Computed values

compound & space group & case & functional & remark & result \\
\hline
stannite ZnCu$_2$GeSe$_4$ & I$\bar{4}$2m, tetragonal & +2% biaxial strain in (100), no Poisson relaxation & r²SCAN & - & energy relative to the unstrained structure 7.617 meV per atom; average in-plane stress (tensile positive) 2.677 GPa \\
Tl$_3$AsS$_3$ & R3m, rhombohedral & (0001) in-plane biaxial strain of +1.6% & vdW-DF-cx & - & energy relative to the unstrained structure 1.535 meV per atom; average in-plane stress (tensile positive) 0.568 GPa \\
Hg$_4$CdZnS$_2$Se$_4$ & Cm, monoclinic & (100) in-plane biaxial strain of +4.5% & r²SCAN & - & energy relative to the unstrained structure 24.94 meV per atom; average in-plane stress (tensile positive) 3.277 GPa \\
SnZnGePAs & P1, triclinic & (001) in-plane biaxial strain of -1% & r²SCAN & - & energy relative to the unstrained structure 1.977 meV per atom; average in-plane stress (tensile positive) -1.459 GPa \\
HgCdSSe & Ima2, orthorhombic & (001) in-plane biaxial strain of +1% & PET-OMAD-S (machine-learned potential) & - & energy relative to the unstrained structure 0.612 meV per atom; average in-plane stress (tensile positive) 0.372 GPa \\
Cu$_3$Pt$_4$ & R3, rhombohedral & uniaxially strained by -0.5% along [1$\bar{1}$00] & PET-MAD-S 1.6 (machine-learned potential) & - & energy relative to the unstrained structure 0.172 meV per atom; σ$_{uniaxial}$ (tensile > 0) -0.795 GPa \\
Li2MgSiS4 & I-4 & -1% biaxial strain in the (001) plane & r²SCAN & - & energy relative to the unstrained structure 0.559 meV per atom; average in-plane stress (tensile positive) -0.414 GPa \\
ZnBa$_2$O$_3$ & Immm, orthorhombic & uniaxially strained by -1% along [100] & PBEsol+D3(BJ) & - & energy relative to the unstrained structure 0.546 meV per atom; σ$_{uniaxial}$ (tensile > 0) -1.052 GPa \\
FeRu$_2$LaO$_6$ & R3, rhombohedral & (0001) in-plane biaxial strain of +1.2% & GGA-PBEsol & doubtful & energy relative to the unstrained structure 2.001 meV per atom; average in-plane stress (tensile positive) 2.551 GPa \\
Rb$_2$SiSb$_2$ & Ibam, orthorhombic & +1% biaxial strain in (010), no Poisson relaxation & MACE-MPA-0 (machine-learned potential) & - & energy relative to the unstrained structure 1.052 meV per atom; average in-plane stress (tensile positive) 0.415 GPa \\
Zn$_5$Hg$_3$S$_6$Te$_2$ & P3m1, trigonal & uniaxially strained by -1% along [0001] & GGA-PBEsol & - & energy relative to the unstrained structure 0.659 meV per atom; σ$_{uniaxial}$ (tensile > 0) -0.892 GPa \\
SnPb$_2$S$_3$ & Pmmn, orthorhombic & (001) in-plane biaxial strain of -1% & PET-OMAD-S (machine-learned potential) & - & energy relative to the unstrained structure 2.396 meV per atom; average in-plane stress (tensile positive) -1.562 GPa \\